Computed values

DFT-LDA gives InAlCuNi in I4/mmm (remark: doubtful: it includes the strain energy of another functional's geometry) an energy relative to the composition-weighted average of NiCuAl2 and NiCuIn2 in their P4/mmm forms of 62.52 meV per atom.